First-principles data

| Compound | Case | Theory | Remark | Result |
|---|---|---|---|---|
| the hcp Ru(0001) / one sheet of 2H-TaS2 / hcp Ru(0001) junction | listed from the bottom up, matched at 13:9:13 surface cells, strained by up to 1.3%, each crystal's close-packed rows turned from the last one's by 14° then 14°, taking the sheet's zigzag rows | r2SCAN+rVV10 | the same calculation in r2SCAN missed its lab check; an idealized interface | work of adhesion (between the 2H-TaS2 and the upper Ru) 2.16 J/m² |
| hcp Ru(0001) / 2 atomic planes of bcc Mo(110) / hcp Ru(0001) junction | bottom layer first, near-coincidence cell with 15, 14 and 15 surface unit cells, strain no more than 1.8%, twist angles between neighbouring crystals' close-packed directions θ1 = 11°, θ2 = 11° | PBEsol | the same calculation in r2SCAN missed its lab check; an idealized interface | adhesion energy between the molybdenum layer and the upper ruthenium 5.22 J m-2 |
| coincidence interface of Mo(110) with bcc Ta(110) | 9:8 interface supercell, azimuthal rotation 19.5°, misfit strain of 1.1% and 1.1% taken up by Ta | RPBE | the same calculation in r2SCAN missed its lab check; an idealized interface; a lower structure may exist; an atom of the conductor has entered the other material | W_adh 4.30 J m-2; work of separation for cleavage at the interface, each surface retaining its interfacial atoms 4.54 J m-2 |
| Rh(111) under a methylated silica monolayer that faces it with 2 methyl groups and 2 hydroxyl groups per Si8O12 cell | a stand-in for low-k material | r²SCAN | not checked against measurements; an idealized interface; one of the cells came out magnetic | W_adh 0.096 J m-2 |
| rock-salt TiC(001) / bcc W(110) junction | from bottom to top, interface supercell of 5:7 surface cells, strain no more than 1.8%, close-packed rows 9° off those of the crystal before | r²SCAN | this method missed its lab check; an idealized interface | work of adhesion (WoA) at the bottom TiC/top W interface 3.70 J m-2 |
| fcc Rh(111) / 4 atomic planes of Mo2N (fcc metal with ordered N in half of its octahedral holes)(001) / fcc Rh(111) junction | layers given from bottom to top, coincidence supercell of 15:5:15 surface cells, strain ≤ 2.5%, close-packed directions rotated by 4° then 4° from one crystal to the next, leads in twin orientation | r²SCAN | this method missed its lab check; an idealized interface; it has moments that may be an artifact | interfacial adhesion energy of the top Rh on Mo2N 3.50 J m-2 |
| the rock-salt TaC(001) / fcc Rh(111) junction | listed from the bottom up, matched at 3:5 surface cells, strained by up to 2.2%, each crystal's close-packed rows turned from the last one's by 14° | RPBE | the same calculation in r2SCAN missed its lab check; an idealized interface | work of adhesion (WoA) at the bottom TaC/top Rh interface 2.43 J m-2 |
| hcp Ru(0001) / D022 Al3Ti(112) junction | from bottom to top, interface supercell of 13:3 surface cells, strain no more than 2%, close-packed rows 21° off those of the crystal before | PBEsol | the same calculation in r2SCAN missed its lab check; an idealized interface | Wad of the Ru/Al3Ti interface with Ru below 4.32 J m-2 |
| coincidence interface of Ir(111) with two sheets of graphene | commensurate 13:16 surface cells, θ = 13.9°, ε(graphene) = -0.5%, -0.5% | RPBE+D4 | the same calculation in r2SCAN missed its lab check; an idealized interface | W_adh 0.75 J m-2 |
| coincidence interface of Cu(111) with O-terminated α-Al2O3(0001) | 13:4 surface unit cells, twist angle 13.9°, in-plane strain in Al2O3 of -4.2% and -4.2% | RPBE | the same calculation in r2SCAN missed its lab check; an idealized interface; the partner is strained, as a thick film wouldn't be; the bare oxygen-rich face may have a lower form; its electronic or magnetic state is unsure | W_adh 3.37 J m-2 |
| coincidence interface of Al3Sc(111) with Ta-terminated WC-type TaN(0001) | 1:4 surface unit cells, twist angle 0°, in-plane strain in TaN of -1.6% and -1.6% | r2SCAN+rVV10 | the same calculation in r2SCAN missed its lab check; an idealized interface | W_adh 4.82 J m-2 |
| the fcc Ir(111) / C40 VSi2(0001) junction | listed from the bottom up, matched at 3:1 surface cells, strained by up to 2%, close-packed rows parallel | r²SCAN | this method missed its lab check; an idealized interface | Wad of the Ir/VSi2 interface with Ir below 4.90 J m-2 |